Simulation summary

## Al2As4Ga3Sb (R3m)
r2SCAN+SOC results
enthalpy of formation: -0.46 eV atom⁻¹

## Br3Cl3Hg4I2 (Fmm2)
PET-OMAD-S+D3(BJ) (machine-learned potential) results
enthalpy of formation: -0.63 eV atom⁻¹

## Ga4Sn (C2/m)
BLYP results
enthalpy of formation: 0.07 eV atom⁻¹

## MgPbSnTe4Zn (P2/m)
r2SCAN results
enthalpy of formation: -0.46 eV atom⁻¹

## BaCsN3O6 (R3)
r2SCAN results
enthalpy of formation: -1.08 eV atom⁻¹

## GeRuV (P-6m2)
PBEsol results
enthalpy of formation: -0.27 eV atom⁻¹

## TaWMo2As4 (Pmm2)
vdW-DF-cx results
remark: doubtful: it includes the strain energy of another functional's geometry
enthalpy of formation: -0.14 eV atom⁻¹

## Cs2AcLaSeS3 (Pm)
SCAN+rVV10 results
enthalpy of formation: -2.18 eV atom⁻¹